First-principles data

Compound; System; Functional; Remark; Most-stable-site segregation energy, bulk RuAl same-site reference, negative when bound [eV]
CsCl-type RuAl bicrystal with Al-for-Ru substitution at its Σ5 (210)[001] symmetric tilt boundary; solute concentration per unit boundary area: 0.84 nm⁻²; RPBE; not checked against measurements; -1.57